{"formula": "CaAs2S4", "sg": "P1", "xc": "HSE06", "calculated electronic band gap [eV]": 1.95}
{"formula": "intermetallic MgZr12Al3", "sg": "P4/mmm", "xc": "r²SCAN", "average QTAIM atomic volume of Mg [Å^3]": 6.6, "average QTAIM atomic volume of Zr [Å^3]": 21.7, "average QTAIM atomic volume of Al [Å^3]": 24.6}